Calculated properties

Within TPSS, Ti₂SiGe [Pmmm] (remark: doubtful: it includes the strain energy of another functional's geometry) is found to have a formation energy from the elements of -0.6 eV per atom.

Within PET-MAD-S 1.6 (machine-learned potential), Ag2ZnI4 [P-42m] is found to have a formation energy from the elements of -0.6 eV per atom.

Within DFT-r2SCAN, InAg₆Al [P4/mmm] is found to have a formation energy from the elements of 0.0 eV per atom.

Hf3Si [I4/mmm] was studied in N12, where its formation energy from the elements equals -0.4 eV per atom.